Calculated properties

r2SCAN predicts that rock-salt TiN (space group Fm-3m) (+2% biaxial strain in the (111) plane) has a lattice constant a of 4.272 Å, a theoretical density of 5.277 g/cm^3, an average nearest-neighbor distance ⟨d_NN⟩ of 2.136 Å, a smallest first-neighbour distance of nitrogen of 2.136 Å, a d_max from N to its first coordination shell of 2.136 Å and an ε_⊥ (normal to the (111) plane) of -1.267 %. Experiment gives unstrained TiN (Fm-3m) a density of 5.43 g/cm³ (theoretical density). Experiment gives unstrained TiN (cubic, Fm-3m) a = 4.24 Å (298 K). PBEsol gives RuPt4 (space group No. 87) an electronic DOS in a window of about ±0.2 eV centered on the Fermi energy of 1.338 states/eV per atom, a modulus of rigidity (Hill average) of 122.6 GPa, a Hill Young's modulus E_H of 323.8 GPa, an elastic stiffness constant C11 of 445.6 GPa, an elastic stiffness constant C12 of 219.1 GPa and an elastic stiffness constant C13 of 238.2 GPa. PBEsol predicts that LaY3In4O12 (space group No. 6) has a volume per atom of 13.1 Å^3/atom. r2SCAN predicts that Na2AgCl3 (space group No. 71) ((001) plane strained biaxially by +1%) has a volume per atom of 22.0 Å^3/atom. MACE-MPA-0 (machine-learned potential) gives Sc2Zr2O7 (space group No. 227) a modulus of rigidity (Hill average) of 71.85 GPa, a Hill Young's modulus E_H of 187.4 GPa, an elastic stiffness constant C11 of 311.8 GPa, an elastic stiffness constant C12 of 83.52 GPa, an elastic stiffness constant C44 of 52.24 GPa and a ν_VRH of 0.304. PBEsol gives Mn2FeSi (space group No. 123) (remark: without LO-TO splitting) an ω_max(Γ) of 397 cm-1. PBEsol gives LaAg4In (space group Cmmm) a bulk elastic modulus of 89 GPa. HSE06 gives Mg2Cd3Se3Te2 (space group No. 160) (uniaxial strain ε = -2.4% along [0001]) a lattice constant a of 4.454 Å, a c-axis lattice parameter of 52.73 Å, a theoretical density of 4.828 g/cm^3, an average nearest-neighbor distance ⟨d_NN⟩ of 2.648 Å, a smallest first-neighbour distance of tellurium of 2.744 Å and a d_max from Te to its first coordination shell of 2.811 Å.